First-principles data

β-ZrF4(-111) slab, ligand transfer F* + Al(CH3)3 → CH3* + AlF(CH3)2, which hands CH3 to a top Zr atom (originally bonded to 6 F), periodic surface cell, 1.80 nm² in area / RPBE//r2SCAN+rVV10 (remark: not checked against measurements) / energy of the most strongly bound state found (relative to the separated reactants): -0.05 eV / reaction energy (from the most strongly bound state found to the separated products): 0.52 eV
ScF3(100) (6-fold coordinated site), ligand transfer F* + AlCl(CH3)2 → CH3* + AlFCl(CH3), which hands CH3 to a top Sc atom (originally bonded to 6 F), periodic surface cell, 1.62 nm² in area / HSE06-D3(BJ)//r2SCAN+rVV10 (remark: not checked against measurements) / energy of the most strongly bound state found (relative to the separated reactants): -2.46 eV / reaction energy (from the most strongly bound state found to the separated products): 3.14 eV
amorphous AlOF, ligand transfer F* + Ga(CH3)3 → CH3* + GaF(CH3)2, which hands CH3 to a top Al atom (originally bonded to 4 F and 2 O), 1.39 nm² cell / RPBE//r2SCAN+rVV10 (remark: not checked against measurements; one site of one small amorphous model; the starting site has a lower form) / energy of the most strongly bound state found (relative to the separated reactants): -0.73 eV
fluorinated α-Al2O3(0001), with 10.2 F per nm², ligand transfer F* + SiCl(CH3)3 → Cl* + SiF(CH3)3, which hands Cl to a top Al atom (originally bonded to 2 O and 2 F), 1.37 nm² cell / HSE06-D3(BJ)//r2SCAN+rVV10 (remark: not checked against measurements; the starting site has a lower form) / energy of the most strongly bound state found (relative to the separated reactants): -1.38 eV / reaction energy (from the most strongly bound state found to the separated products): 1.16 eV
F-covered GaN(0001) having three F atoms for each four uppermost Ga, ligand transfer F* + Hacac → acac* + HF, which hands acac to a top Ga atom (originally bonded to 3 N and 3 F), periodic surface cell, 1.40 nm² in area / ωB97M-V//r2SCAN+rVV10 (remark: not checked against measurements; the polar slab has an unscreened field) / energy of the most strongly bound state found (relative to the separated reactants): -3.14 eV
six-coordinate site of α-AlF3(01-12), ligand transfer F* + SiBr4 → Br* + SiFBr3, which hands Br to a top Al atom (originally bonded to 6 F), periodic surface cell, 1.92 nm² in area / RPBE//r2SCAN+rVV10 (remark: not checked against measurements) / energy of the most strongly bound state found (relative to the separated reactants): 0.05 eV / reaction energy (from the most strongly bound state found to the separated products): -0.02 eV
fluorinated wurtzite ZnO(10-10), with 11.9 F per nm², ligand transfer F* + HI → I* + HF, which hands I to a top Zn atom (originally bonded to 4 F and 1 O), 1.34 nm² cell / HSE06-D3(BJ)//r2SCAN+rVV10 (remark: not checked against measurements; the surface is metastable, as it has a lower form) / energy of the most strongly bound state found (relative to the separated reactants): -1.60 eV / reaction energy (from the most strongly bound state found to the separated products): 0.48 eV
(110) ZnF2, ligand transfer F* + SOCl2 → Cl* + SOFCl, which hands Cl to a top Zn atom (originally bonded to 5 F), periodic surface cell, 1.65 nm² in area / RPBE//r2SCAN+rVV10 (remark: not checked against measurements) / energy of the most strongly bound state found (relative to the separated reactants): 0.08 eV / reaction energy (from the most strongly bound state found to the separated products): -0.18 eV
amorphous SiO2 film surface carrying 4.1 fluorine atoms per nm², ligand transfer F* + Al(C2H5)3 → C2H5* + AlF(C2H5)2, which hands C2H5 to a top Si atom (originally bonded to 3 O and 1 F), periodic surface cell, 1.45 nm² in area / ωB97M-V//r2SCAN+rVV10 (remark: not checked against measurements; one patch of a glass that a learned potential made; the surface is metastable, as it has a lower form) / energy of the most strongly bound state found (relative to the separated reactants): -1.91 eV / reaction energy (from the most strongly bound state found to the separated products): 1.09 eV
fluorine-passivated β-Ga2O3(010) with 11.6 fluorine atoms per nm², ligand transfer F* + SiHCl(CH3)2 → Cl* + SiHF(CH3)2, which hands Cl to a top Ga atom (originally bonded to 3 F and 2 O), periodic surface cell, 1.37 nm² in area / RPBE//r2SCAN+rVV10 (remark: not checked against measurements; the surface is metastable, as it has a lower form) / energy of the most strongly bound state found (relative to the separated reactants): -0.55 eV
amorphous HfO2 with 6.7 F per nm², ligand transfer F* + Ga(CH3)3 → CH3* + GaF(CH3)2, which hands CH3 to a top Hf atom (originally bonded to 5 F and 1 O), 1.19 nm² cell / RPBE//r2SCAN+rVV10 (remark: not checked against measurements; one patch of a glass that a learned potential made; the surface is metastable, as it has a lower form) / energy of the most strongly bound state found (relative to the separated reactants): -0.12 eV / reaction energy (from the most strongly bound state found to the separated products): 1.09 eV